Computed values

According to GGA-PBEsol, Rh₃Ni (P6₃/mmc) (pressurized to 8 GPa) has a unit-cell parameter a of 5.237 Å, a c lattice constant of 4.230 Å, a density ρ of 12.14 g cm⁻³ and a mean nearest-neighbour distance of 2.583 Å.

At the HSE level, rhombohedral potassium niobium oxide (strained +2.25% in shear between [11-20] and [1-100]) shows an average electron effective mass of 0.69 m₀.

According to vdW-DF-cx, Hf₃ZrC₂S₂ (P3m1) has a D(E) averaged from about 0.4 eV below to about 0.4 eV above E_F of 0.207 states/eV per atom.

According to PET-OMat-S (machine-learned potential), IrCo2GeSi2 (Amm2) has a lowest optical phonon frequency at Γ (imaginary shown as negative) of -46.37 1/cm.

When GeO2 (rutile, P42/mnm) is measured, the band gap is 4.68 eV. According to r2SCAN+SOC, β-cristobalite-type germania (I-42d) has a calculated direct band gap of 4.710 eV.

At the DFT-LDA level, a 2D sheet of GST124 (uniaxial Δa/a_0 = +2% at fixed transverse dimensions, with a the shortest lattice vector) (remark: doubtful: the gap is so narrow that the bands may be inverted) shows a m_h* (harmonic average over directions) of 0.226 m₀.

At the HSE level, MgZrZn (P4/nmm) shows a ΔE_f of -0.13 eV atom⁻¹.

Experiment gives unstrained CdTe (zincblende, F-43m) a hole mass of 0.66 m_e (77 K). At the r²SCAN level, wurtzite cadmium telluride (P6₃mc) (biaxial ε_∥ = +1.6%, (10-10) plane) shows a m_h* (harmonic average over directions) of 0.243 m₀, a strain-induced change in total energy of 3.093 meV/atom and an average in-plane normal stress (+ tensile, − compressive) of 0.972 GPa.

According to GGA-PBEsol, Zr5Ni2Pd (P-4m2) has a D(E) averaged from about 0.2 eV below to about 0.2 eV above E_F of 0.899 states/eV per atom.

At the PET-OMat-S (machine-learned potential) level, Ba₂PbAl (R3m) shows an average volume per atom of 45.0 A^3/atom.

At the GGA-PBEsol level, Zr2Ti2MoC4 (Cm) shows a D(E) averaged from about 0.2 eV below to about 0.2 eV above E_F of 0.448 states/eV per atom.

According to HSE, Al₇P₄Sb₃ (R3) (biaxial ε_∥ = -3%, (11-20) plane) has an average electron effective mass of 0.31 m₀.

When Cu2ZnSiSe4 (orthorhombic, wurtzite-derived, Pmn21) at ambient pressure is measured, the band gap is 2.2 eV. According to HSE12, copper zinc silicon selenide (Pmn2₁) (pressurized to 1 GPa) has a calculated band-gap energy of 2.13 eV.

According to PET-OMat-S (machine-learned potential), DyAgCu₄ (F-43m) has an average volume per atom of 15.1 A^3/atom.

According to optB88-vdW, Mo₂WTe₆ (C2/m) has a D(E) averaged from about 0.2 eV below to about 0.2 eV above E_F of 0.606 states/eV per atom.

At the optB86b-vdW level, BaPbTa₂O₆ (P4/mmm) shows a D(E) averaged from about 0.2 eV below to about 0.2 eV above E_F of 0.347 states/eV per atom.

According to r²SCAN, Zr₂FeIr₂CoAl₂ (P-4m2) (+1% [001] uniaxial strain) has a D(E) averaged from about 0.2 eV below to about 0.2 eV above E_F of 0.181 states/eV per atom, a spin polarisation near the Fermi level of 52.02 %, a largest atomic spin magnetic moment of 1.406 μ_B, a strain-induced change in total energy of 1.141 meV/atom and an axial stress under uniaxial loading (tensile positive) of 2.241 GPa.

At the LAK level, Ga₂AlN₂As (Imm2) shows a calculated band-gap energy of 0.00 eV.

According to r²SCAN, Rb₂AgCrI₆ (P-3m1) (antiferromagnetic order between adjacent (0001) planes) has a net magnetic moment μ of 0.00 Bohr magnetons per atom.

According to HSEsol, Rb2SeI6 (Fm-3m) has a calculated band-gap energy of 1.35 eV.

According to r²SCAN, Zr₄CdC₃ (P6₃/mmc) has a D(E) averaged from about 0.4 eV below to about 0.4 eV above E_F of 0.346 states/eV per atom.

At the SCAN+rVV10 level, SrCoNiP₂ (C2) (remark: doubtful: it includes the strain energy of another functional's geometry) shows a ΔE_f of -0.85 eV atom⁻¹.

According to GGA-PBEsol, Fe₃Co₂Al₃ (R3m) (pressurized to 3 GPa) has a unit-cell parameter a of 3.954 Å, a c lattice constant of 19.44 Å, a density ρ of 6.933 g cm⁻³, a mean nearest-neighbour distance of 2.399 Å, a shortest bond length from Al to its first coordination sphere of 2.389 Å and a longest Al bond length in the first coordination shell of 2.804 Å.

At the GGA-PBEsol level, Lu₃IrO₆ (R-3) (remark: doubtful) shows an average electron effective mass of 2.61 m₀.